First-principles data

Compound; Space group; Theory; Remark; ΔE_mix vs. Pm CsK3Au2Bi2 and Pm CsRb3Au2Bi2 [meV atom⁻¹]
Au2Bi2CsK2Rb; #6; HSEsol; doubtful: it includes the strain energy of another functional's geometry; 5.244